DFT results

NbPd8 (space group I4/mmm) / TM / computed band-gap energy 0.00 eV
YNiSn (space group P-62m) / HSE06 hybrid DFT / computed band-gap energy 0.00 eV